First-principles data

When a P-on-C substitution (PC) (5-fold site) in rhombohedral aluminum carbide (space group R-3m) (1 in 12) is calculated with PBE0 (remark: doubtful), the total magnetization of the cell is 0.500 μ_B and the largest single-site spin moment (m_max) is 0.015 μ_B.

We ran PBEsol on a Pd-on-Pt substitution (PdPt) in MnP-type platinum silicide (under -2% of biaxial strain in the (001) plane, 12.5% Pd) and found that its D(E) averaged from about 0.4 eV below to about 0.4 eV above E_F is 0.250 states/eV per atom.